compound & symmetry & method & result \\
\hline
Y$_{8}$As$_{4}$PSe$_{3}$ & R$\bar{3}$m, rhombohedral & r2SCAN & resistivity times mean free path along worst axis 20.9 ×10⁻¹⁶ Ω m² \\
VFeRu & P$\bar{3}$m1, trigonal & r2SCAN & resistivity times mean free path along worst axis 13.1 ×10⁻¹⁶ Ω m²; spin polarisation of current 24 % \\
SrNiPdAs$_{2}$ & I$\bar{4}$m2, tetragonal & r2SCAN & resistivity times mean free path along worst axis 16.0 ×10⁻¹⁶ Ω m² \\
Sr$_{2}$Pd$_{4}$In$_{3}$Bi & P$\bar{4}$m2, tetragonal & r2SCAN & resistivity times mean free path along worst axis 48.6 ×10⁻¹⁶ Ω m² \\
AgSn$_{2}$GeAs$_{4}$ & I$\bar{4}$2m, tetragonal & r²SCAN+rVV10 & resistivity times mean free path along worst axis 36.9 ×10⁻¹⁶ Ω m² \\
Er2CdGe2 & P4/mbm & r2SCAN & resistivity times mean free path along worst axis 39.8 ×10⁻¹⁶ Ω m² \\
Ti$_{3}$NbGa$_{2}$N$_{2}$ & P3m1, trigonal & r2SCAN & resistivity times mean free path along worst axis 28.7 ×10⁻¹⁶ Ω m² \\
Ba$_{3}$MgZn & Cmcm, orthorhombic & r2SCAN & resistivity times mean free path along worst axis 51.9 ×10⁻¹⁶ Ω m² \\
Ca$_{5}$PtAg$_{4}$ & P4/mmm, tetragonal & r2SCAN & resistivity times mean free path along worst axis 12.6 ×10⁻¹⁶ Ω m² \\
LaNiRhSnAs & P4/nmm, tetragonal & r2SCAN & resistivity times mean free path along worst axis 17.2 ×10⁻¹⁶ Ω m² \\
Y3IrAl3Sn2 & P-62m & r2SCAN & resistivity times mean free path along worst axis 36.4 ×10⁻¹⁶ Ω m² \\
Y4CTeSe2 & P2/m & r2SCAN & resistivity times mean free path along worst axis 48.5 ×10⁻¹⁶ Ω m² \\
La$_{2}$Co$_{3}$ & P$\bar{3}$m1, trigonal & r²SCAN+rVV10 & resistivity times mean free path along worst axis 63.1 ×10⁻¹⁶ Ω m²; spin polarisation of current 60 % \\
W$_{3}$RuIr$_{2}$ & P4/mmm, tetragonal & r2SCAN & resistivity times mean free path along worst axis 16.3 ×10⁻¹⁶ Ω m² \\
Ba$_{2}$GaAl$_{4}$Si$_{3}$ & P$\bar{4}$m2, tetragonal & r2SCAN & resistivity times mean free path along worst axis 102 ×10⁻¹⁶ Ω m² \\
Y$_{2}$ZrCu & P4/mmm, tetragonal & r2SCAN & resistivity times mean free path along worst axis 19.0 ×10⁻¹⁶ Ω m² \\